First-principles data

Task: estimate the HSE result for the (10-10) surface of HfZr2Co3 in P-3m1 (11.5 Å film).
Answer: density of states within about 0.2 eV of the Fermi level 0.388 states/eV per atom, spin polarisation near the Fermi level 20.29 % and largest spin moment on one atom 1.710 μB

Q: What does r2SCAN+D3(BJ)-ATM give for the (100) surface of Sr2Pt2Pd2P3 in I-4m2 (6.3 Å film)?
A: The density of states within about 0.2 eV of the Fermi level is 0.493 states/eV per atom.

Q: What does r²SCAN give for a (0 0 1) slab of LaPd4Sn2 in P42/mnm (d_slab = 6.3 Å)?
A: The density of states within about 0.2 eV of the Fermi level is 0.715 states/eV per atom.

Q: What does HSE give for a (11-20) slab of GeNbRu in P-6m2 (d_slab = 6.4 Å)?
A: The density of states within about 0.2 eV of the Fermi level is 0.688 states/eV per atom.